Simulation summary

We ran HSE06 on a C dangling bond (backed by three Si) with added F near the interface of SiO2 on 4H-SiC(11-20) (0.9 Å into the 4H-SiC from interface 2) (remark: one site in one model; a lower structure may be missing; the passivant doesn't stay bonded at the defect; the defect moves or rebonds away from this site; its depth differs with its charge; this method missed its lab check) and found that its (0/-1) charge transition level above the VBM of 4H-SiC is 1.86 eV.